DFT results

crystal	symmetry	case	theory	result
InHg2AgS4(010)	Cm	thickness t = 10.3 Å	DFT-PBEsol	CBM depth below vacuum 4.71 eV
Mo3TaTi(100)	Fmm2	thickness t = 9.5 Å	CHGNet 0.3.0 (machine-learned potential)	surface energy γ 2.19 J/m²
Pt3SnS5Te3	P1	P replacing Te (PTe) (site 3 of 3), on 1 of 6 sublattice sites	rVV10	average DOS within approximately ±0.4 eV of the Fermi level 0.290 states/eV per atom
RbSb2Se4(110)	P-1	thickness t = 10.6 Å	DFT-r2SCAN	surface energy γ 0.19 J/m²